Formula & System & Functional & Remark & Result \\
\hline
reaction Mo((CH3)3CN)2(N(CH3)2)2* → Mo((CH3)3CN)2(N(CH3)2)* + N(CH3)2* on Si-terminated tetragonal MoSi2(112) precovered with 4.8 Cl per nm² & lateral cell area: 1.65 nm² & optB88-vdW//rev-vdW-DF2 & the same calculation in rev-vdW-DF2 missed its lab check on clean surfaces' barriers; the surface itself rearranges; the layer rearranges into a higher form than its reference, and a lower one may exist & E_a from the adsorbed reactant 1.14 eV \\
breakdown of SiH(CH₃)₃* into SiH(CH₃)₂* and CH₃* on an Mo(110) surface carrying a preadsorbed Si layer of 10.7 atoms per nm² & lateral cell area: 1.12 nm² & RPBE//rev-vdW-DF2 & the reactant is unbound in this method, so this means little & E_a from the adsorbed reactant 1.55 eV \\
reaction Al(N(CH3)2)2I* → Al(N(CH3)2)I* + N(CH3)2* on Al-terminated D023-ZrAl3(110) & - & RPBE//rev-vdW-DF2 & - & E_a from the adsorbed reactant 0.58 eV; energy of the activated complex relative to the reactant in the gas phase -0.93 eV \\
reaction AlH3(N(CH3)3)* → AlH2(N(CH3)3)* + H* on Al-terminated RuAl(100) precovered with 2.5 Me-amd per nm² & 1.61 nm² cell, Me-amd: N,N'-dimethylacetamidinate & optB88-vdW//rev-vdW-DF2 & the same calculation in rev-vdW-DF2 missed its lab check on clean surfaces' barriers & E_a from the adsorbed reactant 0.80 eV \\
the reaction Ir(EtCp)(cod)* → Ir(cyclo[C(CHCH3)CHCHCHCH])(cod)* + H* on Ir(211) & cod: 1,5-cyclooctadiene & rev-vdW-DF2 & this method missed its lab check; an adsorbate's ring lies on the surface, and has nearly left its metal & E_a from the adsorbed reactant 0.73 eV \\
elementary step Al(CH₂CHCH₂)I* + * → AlI* + CH₂CHCH₂* on Al-terminated Ni₂Al₃(101̄1) & - & RPBE//rev-vdW-DF2 & - & E_a from the adsorbed reactant 0.68 eV \\
elementary step HCOOH* → CHOH* + O* on Ru(0001) precovered with 1.3 cyclopentadienyl groups per nm² & lateral cell area: 1.59 nm² & rev-vdW-DF2 & this method missed its lab check on clean surfaces' barriers & E_a from the adsorbed reactant 0.79 eV \\
reaction Sc(acac)3* → Sc(CH3C(O)CHC(CH2)O)(acac)2* + H* on Al/Sc-terminated Al3Sc(111) precovered with 2.5 CH3CH(CH2)CH3 per nm² & 2.03 nm² cell, acac: acetylacetonate & r²SCAN+rVV10//rev-vdW-DF2 & the same calculation in rev-vdW-DF2 missed its lab check on clean surfaces' barriers & E_a from the adsorbed reactant 1.15 eV; energy of the activated complex relative to the reactant in the gas phase -1.41 eV \\
ligand detachment from adsorbed Rh(cyclo[CCHCHCHCH])(cod) to form Rh(cod)* and cyclo[CCHCHCHCH]* on Rh(100) & cod: 1,5-cyclooctadiene & optB88-vdW//rev-vdW-DF2 & the same calculation in rev-vdW-DF2 missed its lab check; an adsorbate's ring lies on the surface, and has nearly left its metal & E_a from the adsorbed reactant 0.56 eV \\
reaction HfCp2(NH)* → HfCp(NH)* + (Cp)* on Hf/N-terminated HfN(100) & - & rev-vdW-DF2 & this method missed its lab check; an adsorbate's ring lies on the surface, and has nearly left its metal & E_a from the adsorbed reactant 0.22 eV \\
the reaction CH3CHCHC* → CH2CHCHC* + H* on Ni/Si-terminated NiSi(010) (axes b < a < c) & - & optB88-vdW//rev-vdW-DF2 & the same calculation in rev-vdW-DF2 missed its lab check & E_a from the adsorbed reactant 1.08 eV \\
the reaction Ni(PF3)4* → Ni(PF3)3* + PF3* on Al/Ni-terminated NiAl(110) precovered with 1.8 PF3 per nm² & 1.64 nm² cell & rev-vdW-DF2 & this method missed its lab check on clean surfaces' barriers & E_a from the adsorbed reactant 1.27 eV; energy of the activated complex relative to the reactant in the gas phase 0.70 eV; coverage-induced shift of the transition-state energy from its clean-surface value, both relative to the gas phase -0.15 eV \\